DFT results

Calculations on rhombohedral MnGeTe₂ [R-3m, No. 166] with r²SCAN+rVV10 yield a calculated electronic band gap of 0.22 eV.